Simulation summary

* amorphous indium-zinc oxide (1:5 In:Zn), O atom (bonded to 4 Zn at 1.88 to 2.02 Å) (the higher in coupling of 2 such), defect-free, quenched sample 6: LAK on r2SCAN geometries (remark: such values missed their lab check; a learned potential made the glass) ¹⁷O C_Q 1.28 MHz
* amorphous indium-gallium oxide (1:5 In:Ga), O atom (bonded to 1 In and 2 Ga; 2.16 Å from the defect) at interstitial H (charge -1; as H on metal; nearest metals Ga at 1.5 Å, Ga at 2.2 Å, Ga at 2.6 Å, Ga at 3.2 Å and Ga at 3.3 Å): LAK on r2SCAN geometries (remark: such values missed their lab check; a learned potential made the glass; usually not the lowest form at this charge) ¹⁷O C_Q 5.57 MHz